Calculated properties

According to r2SCAN meta-GGA, K2ErIO6 in R-3m (remark: 4f levels left out) has a calculated smallest direct band-gap energy E<sub>g</sub>,dir of 2.88 eV, a calculated fundamental gap including spin–orbit effects of 2.88 eV and a calculated min. direct gap (incl. SOC) of 2.88 eV.
According to r2SCAN meta-GGA, ScNbSi2 in P2/c has an average interband ε₂ between 800 and 2500 nm of 38.
According to r2SCAN meta-GGA, monoclinic Ni2 S1 Y6 in P2<sub>1</sub>/c has a magnetic moment at the Ni site of 0.09 μ_B.
According to r2SCAN meta-GGA, tetragonal Fe15 Ga1 Ge4 in P4/mmm has a J<sub>s</sub> of 1.82 T and a spin polarization at E<sub>F</sub> of 18 %.
According to r²SCAN+U, orthorhombic ordered Mg<sub>0.5</sub>Cd<sub>0.5</sub>NpO<sub>4</sub> in Cmmm has a formation energy relative to the convex hull of 8 meV/atom and a ρ of 7.76 g/cm3.
At the r2SCAN meta-GGA level, monoclinic C2 S1 Y6 in C2/m shows an elastic constant C<sub>46</sub> of 17.5 GPa.
At the r²SCAN+rVV10 level, triclinic F8 H2 K1 Rh1 in P-1 shows a distance between the nearest hydrogen and fluorine atoms of 0.95 Å, a distance between the nearest rhodium and fluorine atoms of 1.82 Å and a distance between the nearest potassium and fluorine atoms of 2.65 Å.
According to r²SCAN+rVV10, orthorhombic Ba2 Cu1 in Pnma has a ρ of 4.27 g/cm3.
According to r2SCAN meta-GGA, orthorhombic Fe1 Ir4 Mn3 in Pmmm has a distance between the nearest iron and iridium atoms of 2.63 Å and a distance between the nearest manganese and iridium atoms of 2.64 Å.
At the r2SCAN meta-GGA level, monoclinic Bi1 Li3 Se6 Y2 in C2/m shows a conduction-band effective mass of 0.66 m₀.
At the r2SCAN meta-GGA level, orthorhombic La1 Pd3 Y1 in Cmcm shows a number of electrons in occupied 5d states per La atom of 1.9, a DOS-weighted average of E − E<sub>F</sub> over occupied La 5d states of -2.51 eV, a number of electrons in occupied 4f states per La atom of 0.2, a DOS-weighted average of E − E<sub>F</sub> over occupied La 4f states of -2.28 eV, a number of electrons in occupied 4d states per Y atom of 1.8 and a DOS-weighted average of E − E<sub>F</sub> over occupied Y 4d states of -2.40 eV.
According to r²SCAN+rVV10, KAgScTe3 in P21/m has an E<sub>form</sub> of -0.97 eV atom⁻¹.
According to r²SCAN+rVV10, monoclinic C<sub>14</sub>H<sub>10</sub>CdO<sub>6</sub> in P2/c has a mean net atomic charge of Cd from Bader analysis of 1.42 e, a mean net atomic charge of H from Bader analysis of 0.19 e, a mean net atomic charge of C from Bader analysis of 0.29 e and a mean net atomic charge of O from Bader analysis of -1.25 e.
At the r2SCAN meta-GGA level, rhombohedral Au2 La1 Mg2 Zn2 in R-3m shows a number of electrons in occupied 3d states per Zn atom of 10 and a DOS-weighted average of E − E<sub>F</sub> over occupied Zn 3d states of -7.47 eV.
According to r2SCAN meta-GGA, tetragonal Ca1 La1 S2 in P4/mmm has an unscreened Drude plasma energy of 4.44 eV, a lowest principal unscreened plasma frequency of 4.16 eV, a lowest plasmon excitation energy of 1.82 eV, a photon-energy span of the clear window above the plasmon of 0.06 eV, a fraction of incident sunlight absorbed by an opaque specimen of 54 % and a visible light transmission (VLT) through a 10 nm film of 82 %.
According to r²SCAN+rVV10, orthorhombic Eu1 Fr1 S4 Si1 in P2<sub>1</sub>2<sub>1</sub>2<sub>1</sub> has a distance between the nearest silicon and sulfur atoms of 2.10 Å, a distance between the nearest europium and sulfur atoms of 2.83 Å and a distance between the nearest francium and sulfur atoms of 3.52 Å.